Computed values

Within hybrid DFT (HSE06), HfNiZn in #107 (remark: doubtful: it includes the strain energy of another functional's geometry) is found to have a formation energy per atom of -0.26 eV per atom.

LiMgO2Rb in #12 was studied in vdW-DF-cx (remark: doubtful: it includes the strain energy of another functional's geometry), where its formation energy per atom equals -2.09 eV per atom.

Within DFT-PBEsol, BaBi2O6 in #162 is found to have a formation energy per atom of -1.43 eV per atom.

lithium zinc thiophosphate in #82 was studied in DFT (r2SCAN), where its formation energy per atom equals -0.81 eV per atom.

Within rVV10, BrCl2Sc in #1 is found to have a formation energy per atom of -2.24 eV per atom.

Within DFT (LDA), Co2CuMnN in #123 (remark: doubtful: it includes the strain energy of another functional's geometry) is found to have a formation energy per atom of -0.11 eV per atom.

AuFe4Sc in #216 was studied in DFT (r2SCAN), where its formation energy per atom equals -0.13 eV per atom.

Within DFT-PBEsol, Ge2HfNi2 in #139 is found to have a formation energy per atom of -0.54 eV per atom.

Within r²SCAN+rVV10, AlCoIrTi in #216 is found to have a formation energy per atom of -0.89 eV per atom.

CaAgAl6 in P4/mmm was studied in r²SCAN+SOC, where its formation energy per atom equals -0.15 eV per atom.

Ge2Y3 in #166 was studied in BEEF-vdW, where its formation energy per atom equals -0.48 eV per atom.

CdCu2In2S2Se3 in #8 was studied in DFT-PBEsol, where its formation energy per atom equals -0.47 eV per atom.

Within vdW-DF3-opt2, Mg6SeTe5 in #146 is found to have a formation energy per atom of -0.98 eV per atom.

Pb3Se2Te2Zn in #166 was studied in BEEF-vdW (remark: doubtful: it includes the strain energy of another functional's geometry), where its formation energy per atom equals -0.38 eV per atom.

FLuSe in #187 was studied in DFT-PBEsol, where its formation energy per atom equals -2.75 eV per atom.

Within DFT-PBEsol, GeV in #198 is found to have a formation energy per atom of -0.34 eV per atom.

Within RPA@r²SCAN, AuNi4Zr in #216 is found to have a formation energy per atom of -0.43 eV per atom.

Within DFT (r2SCAN), InLiP in #164 is found to have a formation energy per atom of -0.57 eV per atom.

Within DFT (r2SCAN), CdAl2Te4 in P-42m is found to have a formation energy per atom of -0.56 eV per atom.

Within DFT (LDA), fluorite titanium dioxide is found to have a formation energy per atom of -3.19 eV per atom. In experiments on TiO2 (rutile, P42/mnm), the formation enthalpy is -218 kcal/mol.

Pb2SbI in R-3m was studied in DFT (LDA), where its formation energy per atom equals -0.37 eV per atom.

MgRhZn in #74 was studied in SCAN, where its formation energy per atom equals -0.48 eV per atom.

Cs3H4KPt2 in #115 was studied in r²SCAN+D3(BJ)-ATM, where its formation energy per atom equals -0.39 eV per atom.

Within PET-MAD-S 1.6 (machine-learned potential), BrCl2Na in #194 is found to have a formation energy per atom of -1.12 eV per atom.

Within r²SCAN+rVV10+SOC, Ca2La2IrRu3Sn4 in Fmm2 is found to have a formation energy per atom of -0.57 eV per atom.

Se4TeZn5 in #71 was studied in optB86b-vdW (remark: doubtful: it includes the strain energy of another functional's geometry), where its formation energy per atom equals -0.37 eV per atom.

Within HSE06+D3(BJ), S3Se3V2Zr in #156 (remark: doubtful: it includes the strain energy of another functional's geometry) is found to have a formation energy per atom of -1.18 eV per atom.

BCuO2 in #122 was studied in hybrid DFT (HSE06), where its formation energy per atom equals -1.59 eV per atom.

Within DFT (r2SCAN), N2NbTi in #141 is found to have a formation energy per atom of -1.54 eV per atom.

Within hybrid DFT (HSE06), HfPdPtRh in #47 (remark: doubtful: it includes the strain energy of another functional's geometry) is found to have a formation energy per atom of -1.07 eV per atom.

Within DFT (LDA), A15 Nb3Rh is found to have a formation energy per atom of -0.28 eV per atom.

Within DFT-PBEsol, FLaO3Se in #11 is found to have a formation energy per atom of -2.41 eV per atom.